formula, space group, case, theory, remark, enthalpy relative to the P6/mmm structure [meV/atom]
Ti, Fm-3m, external pressure of 2 GPa, AM05, doubtful: it includes the strain energy of another functional's geometry, 73.61